Compound & Space group & Method & Result \\
\hline
Ge₃Te₂Se & Pmmn & r2SCAN+rVV10 & occupied Te 5p band center relative to the valence band maximum -3.34 eV; Se 4p orbital occupancy per atom 4.3; occupied Se 4p band center relative to the valence band maximum -3.60 eV \\
La5Ni2As & I4/mcm & r2SCAN & ħω_p 2.26 eV; root mean square (RMS) electron velocity on the Fermi surface 2.24 ×10⁵ m/s; resistivity–mean free path product (ρλ) 24.2 ×10⁻¹⁶ Ω m²; minimum plasma frequency 1.66 eV; maximum plasma frequency 2.51 eV; best-axis ρλ 20.6 ×10⁻¹⁶ Ω m² \\
Ba₂Cu₂Cd₂S₅ & C2/m & r2SCAN & K/μ 2.11; longitudinal acoustic velocity 3.97 km/s; shear wave velocity 2.14 km/s; average speed of sound 2.39 km/s; Debye temperature (Θ_D) 249 K; glass limit of κ_lat 0.56 W/m·K \\
ZrPO₄ & Cm & r2SCAN & calculated slope of the minimum direct gap vs. ln(V/V_0) -3.54 eV; bulk modulus 79.8 GPa \\
Li₂Hg(HF₂)F₄ & C2/m & r2SCAN + spin-orbit coupling & orbital moment of Hg with magnetisation in the [0.57 0 1] direction 0.064 Bohr magnetons; orbital moment μ_L of Hg for b-axis magnetisation 0.064 Bohr magnetons \\
Zr₂Cu₄As₅ & I4/mmm & r2SCAN & width of the energy range where the principal components of Re ε differ in sign 0.00 eV; ⟨ε_2^inter⟩ (800–2500 nm) 39 \\
NiP₄ & P2₁/c & r2SCAN & mean Ni Bader volume 11.2 Å³; mean P Bader volume 16.1 Å³ \\
Nb5Rh4Zn & P4/mmm & r2SCAN & ⟨ε_2^inter⟩ (800–2500 nm) 41 \\
RbFeNbS₃ & P2₁/m & r2SCAN & m_h* (∥ b) 0.40 m_0; hole eff. mass (c direction) 0.75 m_0 \\
Th2AuSi3 & P-6m2 & r2SCAN & real part ε_1 of the complex permittivity for 633 nm light 0.77; Im(ε) at 633 nm 23 \\
Mn(O₂)F₄ & P1̄ & HSE06 & calculated band gap in one spin channel 5.12 eV \\
Ag₂TiV₂Te₆ & C2/m & r2SCAN+rVV10 & ħω_p 1.42 eV; root mean square (RMS) electron velocity on the Fermi surface 2.81 ×10⁵ m/s; resistivity–mean free path product (ρλ) 91.7 ×10⁻¹⁶ Ω m²; minimum plasma frequency 0.70 eV; maximum plasma frequency 1.68 eV; best-axis ρλ 68.6 ×10⁻¹⁶ Ω m² \\
V3P & P42/n & r2SCAN & E_form -0.7 eV/atom \\
Ba2AlSn3 & Cm & r2SCAN & Ba 5d projected DOS at the Fermi level (states/eV per Ba atom) 0.52; Al 3p projected DOS at the Fermi level (states/eV per Al atom) 0.47; Sn 5s projected DOS at the Fermi level (states/eV per Sn atom) 0.023; Sn 5p projected DOS at the Fermi level (states/eV per Sn atom) 0.27 \\
Ta₂NiTeSe₄ & Cmcm & r2SCAN+rVV10 & bulk resistivity times mean free path along the axis where the product is largest 350 ×10⁻¹⁶ Ω m² \\
Y2Ni15Cu2 & R-3m & r2SCAN & smallest nickel–nickel separation d_min 2.35 Å; smallest copper–copper separation d_min 2.36 Å; shortest Y–Cu bond length 2.91 Å \\
CaFeNiAs₂ & I4̄m2 & r2SCAN & EFG tensor eigenvalue V_zz for Ca -0.50 ×10²¹ V/m²; η of the EFG at Ca 0.26; Ca quadrupolar coupling magnitude 0.492 MHz; maximum calcium nuclear quadrupole resonance (NQR) frequency 0.105 MHz; EFG tensor eigenvalue V_zz for Fe 3.18 ×10²¹ V/m²; η of the EFG at Fe 0.07 \\
Tl₂Ra₂Cu₂HgO₈ & I4mm & r2SCAN+U & shortest Cu–O bond length 1.96 Å; shortest Tl–O bond length 1.98 Å; shortest Hg–O bond length 2.07 Å; shortest Ra–O bond length 2.67 Å \\
La₂NiGa₇ & P4̄m2 & r2SCAN & Ga 4s orbital occupancy per atom 1.0; band center ε_4s − E_F of occupied Ga states -6.99 eV; Ga 4p orbital occupancy per atom 2.1; band center ε_4p − E_F of occupied Ga states -3.53 eV \\
Cd₃(SeO₃)₂(SeO₄) & P2₁ & r2SCAN & m_h* (∥ b) 3.6 m_0; hole effective mass at 8° from the c axis 9.4 m_0; effective hole mass along a direction tilted 8° from the normal to the b–c plane 31 m_0 \\
Sr2NiPd2 & Immm & r2SCAN & Ni 3d orbital occupancy per atom 9.0; band center ε_3d − E_F of occupied Ni states -1.09 eV; Pd 4d orbital occupancy per atom 9.6; band center ε_4d − E_F of occupied Pd states -2.96 eV \\
CsPH & P1 & r2SCAN+rVV10 & energy above the hull (EAH) 20 meV per atom; cohesive energy 2.66 eV/atom; crystal density 2.92 g/cm^3 \\
ScMgIrPt & P4mm & r2SCAN & electronic DOS at the Fermi energy 0.20 per eV per atom \\
Ti3SnCN & P-3m1 & r2SCAN & shear modulus μ 108 GPa; tensile modulus 268 GPa; ν 0.24; crystal density 6.16 g/cm^3; bulk modulus 174 GPa; elastic anisotropy (universal index) 0.12 \\